{"formula": "gallium nitride (GaN)", "case": "Ga-site Mn adjacent to Ga-site Sc, charge -1, spin 5/2, about Cs symmetry, nucleus: Mn with 4 N at 2.06 to 2.08 Å, part of the defect and with the most spin", "xc": "PBEsol on HSE06 geometries", "remark": "not checked against measurements", "CQ(⁵⁵Mn) [MHz]": -2.11}